## ZrCuCsSe$_3$ (Cmcm, #63)
r2SCAN+rVV10 results
minimum optical vibrational frequency: 32 1/cm
highest Γ-point phonon frequency including LO–TO splitting: 248 1/cm